## Ta4Nb3C7 in R3m, +2% biaxial strain in the (0001) plane
DFT-PBEsol results
(0001) out-of-plane strain: -1.455 %

## Al2NP in #156, (0001) biaxial strain, ε = -1%
DFT-r2SCAN results
(0001) out-of-plane strain: 0.467 %

## Hf2P in P-62m, -3% biaxial strain in the (0001) plane
DFT-r2SCAN results
(0001) out-of-plane strain: 2.574 %

## In2S3 in R-3m, +0.75% biaxial strain in the (0001) plane
PBE+D3(BJ) results
(0001) out-of-plane strain: -0.666 %

## Mo2S7SeW2 in #156, (0001) biaxial strain, ε = -1.5%
PBE+D3(BJ) results
(0001) out-of-plane strain: 0.524 %

## Bi2Te3-type In2Te3, (0001) biaxial strain, ε = +1.2%
PBE+D3(BJ) results
(0001) out-of-plane strain: -1.305 %

## NbS4W in #187, (0001) biaxial strain, ε = -1%
PBE+D3(BJ) results
(0001) out-of-plane strain: 0.198 %

## CuPt-ordered AsIn2P in #160, (0001) biaxial strain, ε = -1%
DFT-PBEsol results
(0001) out-of-plane strain: 0.611 %

## MnFeCo3Ni3 in R-3m, +1.5% biaxial strain in the (0001) plane
DFT-PBEsol results
(0001) out-of-plane strain: -0.687 %

## Nb3CN2 in P-3m1, -1.2% biaxial strain in the (0001) plane
DFT-PBEsol results
(0001) out-of-plane strain: 1.316 %

## Bi2GeSb2Te7 in #164, (0001) biaxial strain, ε = -1%
rev-vdW-DF2 results
(0001) out-of-plane strain: 1.104 %

## C2SiSn in #160, (0001) biaxial strain, ε = +1.6%
DFT-PBEsol results
(0001) out-of-plane strain: -0.508 %